DFT results

When 2H-VS$_2$ (orbitals: S V) is calculated with r2SCAN+rVV10, the calculated ΔE (lowest direct gap − fundamental gap, free-standing 1L) is 0.31 eV, the ionisation energy of a free-standing layer is 6.30 eV, the vacuum level difference across the freestanding monolayer is 0.00 eV, the calculated bulk-to-monolayer band-gap widening is 0.36 eV and the net magnetic moment per unit area of a freestanding monolayer is 11.5 μB per nm².
We ran r2SCAN+rVV10 on tetragonal In$_2$SbAs in #115 and found that its {001} Wulff area fraction is 1 %.
When Ga on Sn's site in Zn2Sn2Sb3As in C2 is calculated with the study of a defect (r2SCAN+rVV10, against HSE06's band edges), the ΔH$_f$ of the defect at E$_F$ = E$_{VBM}$ + E$_g$/2 in its most favorable growth limit is 0.06 eV and the defect formation energy at mid-gap on the lowest-energy site under the most favorable growth conditions is 0.06 eV.
We ran r2SCAN+rVV10 on KSbO3 in Fd-3m and found that its enthalpy of formation is -1.8 eV atom⁻¹.
When monoclinic Ca$_2$Mn$_3$O$_8$ in #12 (face: (1 0 0)) is calculated with r²SCAN, the minimum surface energy among terminations of the (100) plane is 1.14 J/m^2.
When Sc5Si2Te2 in Cmce is calculated with r²SCAN, the total magnetic moment per atom is 0.2 μB/atom.
We ran GGA-PBEsol on orthorhombic YTa$_2$N$_4$ in #63 and found that its enthalpy of formation is -1.5 eV atom⁻¹.
We ran r2SCAN+rVV10 on pyrochlore Y2Hf2O7 in Fd-3m and found that its G is 104 GPa and its modulus of elasticity is 263 GPa.
When a (10$\bar{1}$0) slab of hexagonal La$_7$Pd$_3$ in #186 is calculated with RPBE, the ΔE_H (RPBE) is -0.619 eV, the adsorption energy of CO calculated with the RPBE functional is -2.65 eV and the RPBE-calculated ΔE$_{ads}$(H) − ΔE$_{ads}$(CO) is 2.03 eV.
We ran r2SCAN+rVV10 on a (22$\bar{1}$) slab of monoclinic Ag$_8$In$_7$NbTe$_8$Se$_8$ in #5 and found that its surface energy is 0.4 J/m^2.
We ran r²SCAN on a (100) slab of tetragonal Sc$_3$Ge$_2$ in #127 and found that its r²SCAN adsorption energy E$_{ads}$ of molecularly adsorbed CH$_4$ is -0.30 eV.
When monoclinic Zr$_4$Zn$_2$O in #12 is calculated with r²SCAN, the G is 72 GPa and the modulus of elasticity is 182 GPa.
We ran r2SCAN+U on monoclinic Mn$_2$Fe(PO$_4$)$_3$ in #6 and found that its maximum local moment m$_{max}$ is 3.98 μB, its magnetisation μ$_{0M}$ is 0.03 T and its lowest energy among non-FM spin configurations, referenced to FM is -24 meV per magnetic atom.
When the (0001) surface of Y5Ge3C in P63/mcm is calculated with r2SCAN+rVV10, the work function is 2.5 eV.
When monoclinic Mg$_2$Si$_5$N$_8$ in #9 is calculated with the study of doping limits (r2SCAN, against HSE06's band edges), the n-type Fermi-level pinning position below the conduction band edge is 1.00 eV.
We ran r2SCANh on triclinic Al$_7$SbTe$_{16}$O$_{44}$ in #1 and found that its total magnetic moment per atom is 0.0 μB/atom.
We ran HSE06 on orthorhombic LiLa$_4$NiO$_8$ in #65 and found that its calculated band-gap energy is 3.6 eV.
We ran r²SCAN on a (010) slab of orthorhombic HfTa$_3$Si$_2$ in #42 and found that its surface energy is 2.9 J/m^2.
We ran r2SCAN+rVV10 on RbCuMnSe2 in I-4m2 and found that its bulk modulus B is 36 GPa.
When hexagonal Fe$_3$Al$_2$Ge in #194 is calculated with r²SCAN, the enthalpy of formation is -0.1 eV atom⁻¹.
We ran r²SCAN on a dilute P solute in ZrNb5C5 in C2/m and found that its E$_{sol}$(P_C) is -0.01 eV, its heat of solution of phosphorus on the carbon sublattice at the solubility limit is 2.40 eV and its relaxation volume of P on the C site is 10.7 Å^3.
When Ni2FeSbO6 in R3 is calculated with r2SCAN+U, the enthalpy of formation is -1.5 eV atom⁻¹.
When MgInCrO4 in Imma is calculated with HSE06, the calculated band-gap energy is 4.2 eV.
When hexagonal Bi$_2$Ta$_3$S$_6$ in #193 is calculated with r²SCAN, the volume per atom is 23 Å3/atom.
We ran r²SCAN on a (321) slab of cubic ScRh$_4$In$_3$ in #229 and found that its surface energy is 1.6 J/m^2.
We ran r²SCAN on a (010) slab of orthorhombic Mg$_2$Pt$_5$Ge in #55 and found that its work function is 4.9 eV.
We ran r²SCAN on tetragonal ScIr$_2$Ga$_7$ in #139 and found that its enthalpy of formation is -0.5 eV atom⁻¹.
We ran r2SCAN+rVV10 on a (110) slab of monoclinic Ga$_3$AsTeSe$_2$ in #8 and found that its surface energy is 0.5 J/m^2.
We ran r2SCAN, without spin-orbit coupling, over all directions on orthorhombic CaPb$_3$Se$_4$ in #65 and found that its electron effective mass m* is 0.18 mₑ.
When monoclinic Mg$_2$Al$_2$Ti$_5$O$_{15}$ in #12 is calculated with r²SCAN, the total magnetic moment per atom is 0.0 μB/atom.
We ran r²SCAN on monoclinic Ba$_7$In$_2$Se$_6$F$_8$ in #12 and found that its total magnetic moment per atom is 0.0 μB/atom.
We ran r²SCAN on monoclinic Cu$_2$GeSe$_2$S in #9 and found that its volume per atom is 20 Å3/atom.